Calculated properties

cubic CaCu4In (space group F-43m, no. 216) by PBEsol (remark: not checked against measurements) -> product ρλ of resistivity and mean free path (constant mean free path) 11.6 ×10⁻¹⁶ Ω m²
monoclinic indium gallium zinc oxide (space group P2/m, no. 10), Li substitutional on Zn, Ga and Zn ordered in rows, charge +1, spin 1, about C1 symmetry, nucleus: In with 6 O at 2.15 to 2.26 Å, 3.09 Å from the atom with the most spin by r2SCAN on HSE06 geometries (remark: the isotropic part lacks core polarization) -> isotropic ¹¹⁵In hyperfine coupling a -28.1 MHz, axial ¹¹⁵In hyperfine coupling b (A∥ = a + 2b) -0.45 MHz
step in which adsorbed CH3C(O)O and adsorbed O react to give adsorbed CH2C(O)O and adsorbed OH on Ir(111) by RPBE//rev-vdW-DF2 -> activation barrier from the separately adsorbed reactants 1.94 eV
reaction Pt(CH3)3(Cp)* → Pt(CH3)2(Cp)* + CH3* on Si-terminated PtSi(011) (axes b < a < c) by rev-vdW-DF2 -> Pt-C distance in the transition state (breaking bond) 2.32 Å, magnitude of the transition state's imaginary frequency (rigid slab) 322 cm-1, net Bader charge on the adsorbate in the transition state -0.29 e, zero-point correction to the forward barrier -0.05 eV
amorphous Si3N4, surface groups: 4.3 NH2/nm² + 4.3 NH/nm², reaction [C5H9O2]* + Hf(NMe2)4 → NMe2* + [C5H9O2]Hf(NMe2)3 (Hf(NMe2)4 = tetrakis(dimethylamido)hafnium) at a full inhibitor layer of pivalic acid (bound by tBuCOOH + NH2* → C5H9O2* + NH3; 3.4 per nm²), 1.16 nm² cell, gas at 10 Pa by transition-state theory on ωB97M-V//r2SCAN+rVV10 (remark: not checked against measurements; from a constrained structure, not a true saddle; its edge-sharing tetrahedra may be unusually reactive; one patch of a glass that a learned potential made; other bonds change too; the slab has a lower form; with estimated vibrations) -> Arrhenius activation energy of the reaction from the adsorbed state (250 °C) 5.69 eV, log10 of the rate constant of the reaction from the adsorbed state in s⁻¹ (250 °C) -46.2, log10 of the reaction probability per collision (250 °C) -59.1
the aqueous conversion of [TiCl2(H2O)4]²⁺ (octahedral, singlet) to [TiCl2(H2O)5]²⁺ (pentagonal bipyramidal, singlet), balanced by liquid water by PBE0-D3(BJ)/SMD//B3LYP-D4 with no outer waters (remark: not checked against measurements) -> standard Gibbs energy change at 25 °C 29.7 kJ/mol
Al2Me6 adsorbed on bare Cu(111), coverage 1.14 per nm², intact by r2SCAN+rVV10 -> deformation energy of the surface 0.01 eV, deformation energy of the adsorbate 0.02 eV, interaction energy of the deformed adsorbate and surface -0.75 eV, nonlocal dispersion term of the adsorption energy -0.54 eV
amorphous In2O3, In atom (bonded to 6 O; 3.60 Å from the defect) at interstitial H (charge +1; as a hydroxyl; nearest metals In at 2.6 Å, In at 2.6 Å, In at 2.8 Å, In at 2.8 Å and In at 3.5 Å) by r2SCAN (remark: such values missed their lab check, which had only other elements; a learned potential made the glass; the sign means little, as η is near 1) -> quadrupole coupling C_Q of ¹¹⁵In -156 MHz, field-gradient asymmetry η 0.93
gaseous InH3(NMe3), name: trihydrido(trimethylamine)indium by ωB97M-V//ωB97X-D3(BJ) -> change in the cation's energy on relaxing from the neutral's geometry (the cation is in loosely held pieces) -0.92 eV
Cu2O (space group Pn-3m), Ti on Cu's site by r2SCAN -> distance from the Ti atom to its nearest neighbour, O (charge +2) 1.88 Å, displacement of the Ti atom from the lattice site (charge +2) 1.09 Å
non-crystalline HfO2 with 6.7 surface OH groups per square nanometer, reaction O-H* + HfCp(NMe2)3 → O-Hf(C5H5)(NMe2)2* + HNMe2 (HfCp(NMe2)3 = (cyclopentadienyl)tris(dimethylamido)hafnium) at a full inhibitor layer of 3-hexyne (bound by hexyne + H* → C6H11*; 2.5 per nm²), less one molecule per cell,, 1.19 nm² cell, gas at 10 Pa by transition-state theory on r2SCAN+rVV10 (remark: not checked against measurements; one patch of a glass that a learned potential made; with estimated vibrations) -> Arrhenius activation energy of the reaction from the adsorbed state (250 °C) 0.66 eV, log10 of the prefactor of the reaction from the adsorbed state in s⁻¹ (250 °C) 11.4, log10 of the rate constant of the reaction from the adsorbed state in s⁻¹ (250 °C) 5.1, log10 of the reaction probability per collision (250 °C) -4.7
gas-phase dissociation AlMeI2 → AlI2 + CH3 by CCSD(T)//ωB97X-D3(BJ) (remark: not checked against measurements) -> bond dissociation energy at 0 K 3.41 eV
aqueous conversion of [Ni(C4H4O5)(H2O)5] (octahedral, triplet, ligand bound by 1 carboxyl O, protonated at alcohol O) to [Ni(C4H4O5)(H2O)3] (octahedral, triplet, ligand bound by 1 alcohol OH and 2 carboxyl O, protonated at coordinated alcohol O), balanced by liquid water; ligand, in any protonation state: L-malate by ωB97M-V/SMD//B3LYP-D4 with 12 explicit outer waters and a learned potential's vibrations (remark: not checked against measurements; unsure by about 10 kJ/mol) -> standard Gibbs energy change at 25 °C 6.0 kJ/mol
W substituting for one Nb atom at a depth of 3.3 Å in Si-terminated NbSi2(10-12) by rev-vdW-DF2 (remark: this method missed its lab check on pure metals) -> substitution energy (W taken from solid W, Nb returned to solid Nb) 0.73 eV, segregation energy (from the like site 4.1 Å deep, negative if this site is favored) -0.02 eV
Br⁺ fragment ion production via e⁻ + NbO2Br → NbO2 + Br⁺ + 2e⁻ in the gas phase by r2SCAN-D4//ωB97X-D3(BJ) (remark: not checked against measurements) -> thermochemical threshold energy at 0 K 15.93 eV
dissociative electron ionisation of an isolated PH(SiH3) molecule into PH⁺, neutral SiH3 and 2 outgoing electrons by PBE0-D3(BJ)//ωB97X-D3(BJ) (remark: not checked against measurements) -> thermochemical threshold energy at 0 K 13.07 eV
gaseous Cu(C8H13N2)2 (C8H13N2 has SMILES CN=C(C)C=C1CCC[N-]1), from the crystal with space group Pbca, 8 formula units per primitive cell, an ordered model of a disordered crystal by rev-vdW-DF2 -> dipole moment 0.12 D, mean Cu-N bond length 1.956 Å
W (110), bare, reaction Ru(tmm)(CO)3 → C7H5O3Ru* + H* (by C-H scission; Ru(tmm)(CO)3 = tricarbonyl(trimethylenemethane)ruthenium), 1.13 nm² cell by r2SCAN+rVV10 -> Bader charge of the reacting C atom at the transition state -0.63 e, Bader charge of the reacting H atom at the transition state -0.18 e
a-SiO2 (4.1 Si-CH3/nm²), Cl atom (bonded to Ta; Cl-Ta 2.25 Å) of intact adsorbed TaCl5, coverage 0.69 per nm² by r2SCAN on r2SCAN+rVV10 geometries (remark: one small patch, and a learned potential made the glass) -> Bader charge of Cl (ground state) -0.46 e, Bader charge of Cl (with the core hole, counting its charge) 0.14 e, adsorbate's gain of Bader electrons with the core hole (which overstates the charge transfer) 0.10
Ge wet-etch step modeled by Ge-Ge cleavage of the Ge(GeH3)F2-GeH3 cluster with F⁻(aq), 3 further explicit waters, etchant at 1 mol/L, associative path by ωB97M-V/SMD//B3LYP-D4 (remark: this method missed its lab check) -> Gibbs energy of the fourth transition state relative to the separated reactants (H transfer, 25 °C) 114.2 kJ/mol, Gibbs energy of the product complex relative to the separated reactants (25 °C) -10.7 kJ/mol
O2 adsorbed on the clean TiN(100) surface, coverage 0.86 per nm², intact by vdW-DF2 -> shortest bond from adsorbate O to surface Ti 1.94 Å
the gas-phase reaction GeCl3(OSiMe3) → GeCl3 + OSiMe3 by CCSD(T)//PBE0-D3(BJ) (remark: not checked against measurements) -> bond dissociation enthalpy at 298 K 446.8 kJ/mol
LaLuO3 crystallized in a perovskite lattice, (001) film at -2% biaxial strain, space group P21/m, pseudocubic axes a ≤ b by PBEsol (remark: the same calculation in r2SCAN+rVV10 missed its lab check; r2SCAN+rVV10 missed a lab check of how strain shifts anatase's soft mode) -> soft-mode frequency along a 133 cm-1, soft-mode frequency along b 71 cm-1, soft-mode frequency along c 74 cm-1, soft-mode share of the ionic permittivity along a 0.19, soft-mode share of the ionic permittivity along b 0.24, soft-mode share of the ionic permittivity along c 0.17
CH3C(CH)OH adsorbed on Mo(110) by r2SCAN+rVV10//rev-vdW-DF2 (remark: the same calculation in rev-vdW-DF2 missed its lab check) -> formation energy (against CH4(g), H2O(g) and H2(g)) 1.80 eV